DFT results

## Y2Ta4Ga3N3 [C2/c]
r²SCAN results
Y 4d partial density of states at the Fermi level per eV per Y atom: 0.37
Ta 5d partial density of states at the Fermi level per eV per Ta atom: 0.56
Ga 4s partial density of states at the Fermi level per eV per Ga atom: 0.024
Ga 4p partial density of states at the Fermi level per eV per Ga atom: 0.12
N 2p partial density of states at the Fermi level per eV per N atom: 0.080

## Er2Au [Pnma]
r²SCAN results
Er 5d partial density of states at the Fermi level per eV per Er atom: 0.90
Au 5d partial density of states at the Fermi level per eV per Au atom: 0.075

## YMnRhSi2 [I-4m2]
r²SCAN results
Y 4d partial density of states at the Fermi level per eV per Y atom: 0.40
Mn 3d partial density of states at the Fermi level per eV per Mn atom: 0.43
Rh 4d partial density of states at the Fermi level per eV per Rh atom: 0.37
Si 3p partial density of states at the Fermi level per eV per Si atom: 0.18

## Yb3Ni6Si2 [Im-3m]
r²SCAN results
Yb 5d partial density of states at the Fermi level per eV per Yb atom: 0.30
Yb 4f partial density of states at the Fermi level per eV per Yb atom: 2.77
Ni 3d partial density of states at the Fermi level per eV per Ni atom: 0.33
Si 3p partial density of states at the Fermi level per eV per Si atom: 0.33

## Ca2Ni3AlAs4 [P-4m2]
r²SCAN results
Ca 3d partial density of states at the Fermi level per eV per Ca atom: 0.14
Ni 3d partial density of states at the Fermi level per eV per Ni atom: 0.77
Al 3p partial density of states at the Fermi level per eV per Al atom: 0.063
As 4s partial density of states at the Fermi level per eV per As atom: 0.047
As 4p partial density of states at the Fermi level per eV per As atom: 0.37

## Sr2MgCu3Ga4 [P-4m2]
r²SCAN results
Sr 4d partial density of states at the Fermi level per eV per Sr atom: 0.57
Cu 3d partial density of states at the Fermi level per eV per Cu atom: 0.12
Ga 4s partial density of states at the Fermi level per eV per Ga atom: 0.044
Ga 4p partial density of states at the Fermi level per eV per Ga atom: 0.74

## Y2PtSn2 [C2/m]
r²SCAN results
Y 4d partial density of states at the Fermi level per eV per Y atom: 0.85
Pt 5d partial density of states at the Fermi level per eV per Pt atom: 0.20
Sn 5s partial density of states at the Fermi level per eV per Sn atom: 0.025
Sn 5p partial density of states at the Fermi level per eV per Sn atom: 0.29

## ordered Ba0.75Sr0.25Zn [P4/mmm]
r²SCAN results
Ba 5d partial density of states at the Fermi level per eV per Ba atom: 0.90
Sr 4d partial density of states at the Fermi level per eV per Sr atom: 0.81
Zn 3d partial density of states at the Fermi level per eV per Zn atom: 0.005

## PdCuGa [C2/m]
r²SCAN results
Pd 4d partial density of states at the Fermi level per eV per Pd atom: 0.23
Cu 3d partial density of states at the Fermi level per eV per Cu atom: 0.11
Ga 4s partial density of states at the Fermi level per eV per Ga atom: 0.070
Ga 4p partial density of states at the Fermi level per eV per Ga atom: 0.38

## ScPtAu2 [I4/mmm]
r²SCAN results
Sc 3d partial density of states at the Fermi level per eV per Sc atom: 0.42
Pt 5d partial density of states at the Fermi level per eV per Pt atom: 0.15
Au 5d partial density of states at the Fermi level per eV per Au atom: 0.13

## EuAl2Ge2 [P-3m1]
r²SCAN results
Eu 5d partial density of states at the Fermi level per eV per Eu atom: 0.18
Eu 4f partial density of states at the Fermi level per eV per Eu atom: 0.72
Al 3p partial density of states at the Fermi level per eV per Al atom: 0.057
Ge 4s partial density of states at the Fermi level per eV per Ge atom: 0.013
Ge 4p partial density of states at the Fermi level per eV per Ge atom: 0.093

## SrAu9Al3 [C2/m]
r²SCAN results
Sr 4d partial density of states at the Fermi level per eV per Sr atom: 0.35
Au 5d partial density of states at the Fermi level per eV per Au atom: 0.080
Al 3p partial density of states at the Fermi level per eV per Al atom: 0.37